Simulation summary

Q: What does PBEsol on r²SCAN+rVV10 geometries give for a freestanding ZrO2 membrane with (001) faces and 6 cation layers, derived from the polar oIII polymorph (Pca2_1) (1×2 slab, polar direction c, coverage of 2 OH⁻ (positive face) and 2 H⁺ (negative face) per 53 Å² cell, 1 substitutional Sn per cell on the Zr sublattice in the negative face's first cation plane) (remark: not checked against measurements)?
A: The solution energy (taking up rutile SnO2 and giving off monoclinic ZrO2) is 0.127 eV per Sn.